r2SCAN meta-GGA predicts that a ZnCaSrAs2(1 0 0) slab [Cmc2_1] (8.5 Å film) has an ionization potential of 3.8 eV.
DFT-LDA predicts that a BiNa3O4(0 1 0) slab [P2/c] (13.4 Å film) has an ionization potential of 5.1 eV.
mBEEF predicts that an atomically thin sheet of hafnium triselenide [P2_1/m] (1 layer) has an ionization potential of 5.8 eV.
r2SCAN meta-GGA gives an ordered AlP0.6Sb0.4(1 0 0) slab [Imm2] (4.1 Å film) an ionization potential of 5.9 eV.
DFT (PBEsol) gives the (100) surface of Ba2CaB2S6 [C2/m] (5.0 Å film) an ionization potential of 4.2 eV.
DFT (PBEsol) gives the (010) surface of Pb3CdSSe3 [Cm] (6.3 Å film) an ionization potential of 4.6 eV.
mBEEF gives an atomically thin sheet of AlLiP2S6 [C2/c] (1 layer) an ionization potential of 7.1 eV.
HSE06 hybrid DFT predicts that a LaLi2NaP2(11-20) slab [P-3m1] (8.6 Å film) has an ionization potential of 4.0 eV.
r2SCAN meta-GGA predicts that an Al3GaInAs5(0 1 0) slab [Cm] (6.1 Å film) has an ionization potential of 5.5 eV.
r2SCAN meta-GGA predicts that the (11-20) surface of BaLaNO [R3m] (11.3 Å film) has an ionization potential of 2.1 eV.
HSE06 hybrid DFT gives the (010) surface of B3NPAs [Cm] (7.4 Å film) an ionization potential of 6.0 eV.
EV93 gives a Sr6SeTe5(0 1 0) slab [C2/m] (13.9 Å film) an ionization potential of 4.0 eV.
MS-PBEl gives an atomically thin sheet of MoSTe [Pmmn] (2 layers) an ionization potential of 5.0 eV.
r2SCAN+D3(BJ)-ATM predicts that an ordered GaAs0.8Sb0.2(1 0 0) slab [I-4] (18.2 Å film) has an ionization potential of 4.8 eV.
DFT (PBEsol) gives a Cr2MnAg2S6(0 1 0) slab [C2/m] (10.2 Å film) an ionization potential of 4.9 eV.
r2SCAN meta-GGA gives a magnesium methanide(1 1 1) slab [Fm-3m] (12.5 Å film) an ionization potential of 3.0 eV.
HISS predicts that a PbCs2Cl2Br2(1 0 0) slab [I4/mmm] (14.0 Å film) has an ionization potential of 6.1 eV.
HSE06 hybrid DFT predicts that a V2BiYO8(1 0 0) slab [I-4m2] (3.6 Å film) has an ionization potential of 7.9 eV.
r2SCAN+D3(BJ) predicts that a V2Sc2O7(0 1 0) slab [C2/m] (13.3 Å film) has an ionization potential of 3.5 eV.
HISS gives a HgCaBr2(11-20) slab [R-3m] (8.3 Å film) an ionization potential of 5.7 eV.
HSE06 hybrid DFT predicts that a Hg2Cd3S3Se2(1 0 0) slab [C2] (4.7 Å film) has an ionization potential of 6.4 eV.
r2SCAN+D3(BJ)-ATM gives the (100) surface of K3InBr4 [I4/mmm] (9.8 Å film) an ionization potential of 4.7 eV.
HSE06 hybrid DFT predicts that the (0 0 1) face of marrite (PbAgAsS3) (7.3 Å film) has an ionization potential of 5.6 eV.
HSE06 hybrid DFT gives a sheet of VOF3 an ionization potential of 11.3 eV.